{"compound": "bare amorphous Al2O3", "system": "reaction Ru(dmbd)(CO)3 → RuC9H10O3* (in which its C bonds to the surface's O; Ru(dmbd)(CO)3 = tricarbonyl(2,3-dimethylbutadiene)ruthenium), 1.11 nm² cell", "method": "r2SCAN+rVV10", "remark": "this method missed its lab check on barriers; one patch of a glass that a learned potential made", "activation energy E_a referenced to the adsorbed state [eV]": 0.48, "apparent activation energy relative to the separated reactants [eV]": -0.77}
{"compound": "clean tungsten (110) surface", "system": "MoCl5 adsorbed on a full inhibitor layer of phenylphosphonic acid (bound by PhPO3H2 → PC6H6O3* + ½ H2; 2.0 per nm²), 10 Pa gas pressure, 1.48 nm² cell", "method": "transition-state theory on optB88-vdW//r2SCAN+rVV10", "remark": "not checked against measurements; the adsorbed precursor is ionized, so this holds only at about one per cell; with estimated vibrations", "log₁₀ of the equilibrium fractional surface coverage of the undissociated molecule at 400 °C, reactions excluded": 0.0}
{"compound": "pristine (100) surface of TiN", "system": "reaction Mo(CO)6 → Mo(CO)5* + CO* at a full inhibitor layer of thiophene (bound by thiophene → C4H3S* + ½ H2; 3.9 per nm²), less one molecule per cell,, 10 Pa gas pressure, 1.78 nm² cell", "method": "transition-state theory on optB88-vdW//r2SCAN+rVV10", "remark": "not checked against measurements; the inhibitors move aside, over an unknown barrier; with estimated vibrations", "Arrhenius activation energy of the surface reaction starting from the adsorbed state at 250 °C [eV]": 1.08, "decadic logarithm of the rate coefficient in s⁻¹ for reaction out of the adsorbed state at 250 °C": 2.6, "log10 of the forward turnover frequency in s⁻¹ at 250 °C, neglecting the reverse reaction": -1.1}
{"compound": "amorphous SiO2 with 4.1 OH/nm²", "system": "bis(ethylcyclopentadienyl)ruthenium adsorbed on a full inhibitor layer of (dimethylamino)dimethyl(3,3,3-trifluoropropyl)silane (bound by SiMe2(C2H4CF3)(NMe2) + H* → SiC5H10F3* + C2H7N; 2.1 per nm²), 10 Pa gas pressure, 1.45 nm² cell", "method": "transition-state theory on rev-vdW-DF2//r2SCAN+rVV10", "remark": "not checked against measurements; one patch of a glass that a learned potential made; the slab has a lower form; with estimated vibrations", "log₁₀ of the equilibrium fractional surface coverage of the undissociated molecule at 250 °C, reactions excluded": -8.7}
{"compound": "amorphous MoO3 with 4.1 OH per nm² (a model of molybdenum's native oxide)", "system": "reaction C2H3O2* + H2O → AcOH + OH* at a full inhibitor layer of acetic acid (bound by AcOH + OH* → C2H3O2* + H2O; 4.1 per nm²), 1.46 nm² cell", "method": "rev-vdW-DF2//r2SCAN+rVV10", "remark": "r2SCAN+rVV10 missed its lab check on layers' densities and losses; from a constrained structure, not a true saddle; one patch of a glass that a learned potential made", "activation energy E_a referenced to the adsorbed state [eV]": 0.45, "apparent activation energy relative to the separated reactants [eV]": 0.08}
{"compound": "a-TiO2 (4.1 OH/nm²) bearing O-MoO2(acac)* formed by O-H* + MoO2(acac)2 → O-MoO2(acac)* + Hacac", "system": "H2 adsorbed, cell footprint 1.46 nm²", "method": "r2SCAN+rVV10", "remark": "one patch of a glass that a learned potential made; the precursor's own reaction is doubtful", "Δμ per cell on adsorption (positive for positive end outward) [e Å]": 0.03, "zero-point energy (ZPE) contribution to the adsorption energy [eV]": 0.08, "entropy of adsorption in the harmonic approximation at 250 °C and 1 bar [J/(mol K)]": -88}
{"compound": "(110) face of silicon in which every outermost atom carries one hydrogen atom", "system": "reaction Si-H* + Si3H8 → Si-SiH3* + SiH3(SiH3), 10 Pa gas pressure, 1.25 nm² cell", "method": "transition-state theory on optB88-vdW//r2SCAN+rVV10", "remark": "r2SCAN+rVV10 missed its lab check on sticking probabilities", "Arrhenius activation energy of the surface reaction starting from the adsorbed state at 250 °C [eV]": 2.43, "decadic logarithm of the rate coefficient in s⁻¹ for reaction out of the adsorbed state at 250 °C": -11.7, "base-10 logarithm of the reverse rate coefficient in s⁻¹ at 250 °C": -11.9, "log10 of the reactive sticking probability at 250 °C": -24.3}
{"compound": "(2×2) oxygen-covered Ru(0001) surface (¼ ML in threefold hcp sites)", "system": "reaction [C2H6N]* + Ru(EtCp)2 → EtCp* + [C2H6N]Ru(EtCp) (Ru(EtCp)2 = bis(ethylcyclopentadienyl)ruthenium) at a full inhibitor layer of (dimethylamino)trimethylsilane (bound by SiMe3(NMe2) → SiC3H9* + C2H6N*; 1.1 per nm²), cell footprint 1.76 nm²", "method": "rev-vdW-DF2//r2SCAN+rVV10", "remark": "not checked against measurements; a structure isn't fully relaxed", "ΔE, separated reactants → separated products [eV]": 2.91}
{"compound": "clean molybdenum (110) surface", "system": "reaction InCp → C5H4In* + H* (by C-H scission; InCp = (cyclopentadienyl)indium) at a full inhibitor layer of butanethiol (bound by BuSH → C4H9S* + ½ H2; 5.9 per nm²), less one molecule per cell,, cell footprint 1.54 nm²", "method": "optB88-vdW//r2SCAN+rVV10", "remark": "not checked against measurements; from a constrained structure, not a true saddle; the top may be a constrained point on the way into the layer", "apparent activation energy relative to the separated reactants [eV]": 0.20, "E_TS(inhibited) − E_TS(uninhibited), each at its best site [eV]": 2.03}
{"compound": "amorphous InGaZnO4 with 6.9 OH/nm²", "system": "reaction O-H* + Ru(dmbd)(CO)3 → O-Ru(CO)3(dmbd·H)* (Ru(dmbd)(CO)3 = tricarbonyl(2,3-dimethylbutadiene)ruthenium), cell footprint 1.16 nm²", "method": "rev-vdW-DF2//r2SCAN+rVV10", "remark": "not checked against measurements; one patch of a glass that a learned potential made; the slab has a lower form", "reaction energy to the adsorbed products, relative to the separated reactants [eV]": 0.42}
{"compound": "clean copper (111) surface", "system": "reaction SiMe2Cl2 → SiC2H6Cl* + Cl* (SiMe2Cl2 = dichlorodimethylsilane), cell footprint 0.88 nm²", "method": "r2SCAN+rVV10", "remark": "this method missed its lab check on barriers", "activation energy E_a referenced to the adsorbed state [eV]": 0.88, "apparent activation energy relative to the separated reactants [eV]": 0.34}
{"compound": "wurtzite-type CoO(0001) surface with a bridging OH coverage of 5.7 nm⁻² (model of the native oxide of Co)", "system": "reaction C4H12NOSi* + H2 → C4H13NOSi + H* at a full inhibitor layer of bis(dimethylamino)dimethylsilane (bound by SiMe2(NMe2)2 + H* → SiC4H12N* + C2H7N; 2.8 per nm²), cell footprint 1.40 nm²", "method": "r2SCAN+rVV10", "ΔE_ZPE of the transition state with respect to the isolated reactants [eV]": 0.10}